Simulation summary

Within PBEsol, orthorhombic Pb2ZrTiO6 (Pmm2) (-0.75% [100] uniaxial strain) (remark: doubtful) is found to have an average electron effective mass of 1.02 mₑ.

orthorhombic Pd2Au2In3Sn (Amm2) was studied in PBEsol, where its near-Fermi-level density of states (DOS, window half-width ≈ 0.4 eV) equals 0.343 states/eV per atom.

Within PBEsol, TiSiO4 (C2) (remark: doubtful) is found to have a reciprocal of the direction-averaged inverse hole effective mass of 1.691 mₑ.

Within PBE, Zr3Ti4N7 (R3m) (-1.5% uniaxial strain along [0001]) is found to have an average volume per atom of 10.6 Å³ per atom.

TaWCN (Cm) was studied in PBEsol, where its calculated density equals 15.44 g/cm3, its average nearest-neighbor distance equals 2.175 Å, its unit cell dimension a equals 7.608 Å, its b-axis length equals 2.918 Å, its lattice parameter c equals 5.057 Å and its lattice angle β of the conventional cell equals 131.5 degrees.

ScGaO3 (R3c) was studied in optB88-vdW, where its average volume per atom equals 11.0 Å³ per atom.

β-Si3N4 (-0.5% biaxial strain parallel to (0001)) was studied in PBEsol+D3(BJ), where its strain-induced change in total energy equals 0.900 meV per atom and its mean biaxial stress (tension positive) equals -2.785 GPa.

WMo2SnSe8 (P-6m2) was studied in PBEsol, where its computed band gap E_g equals 0.00 eV.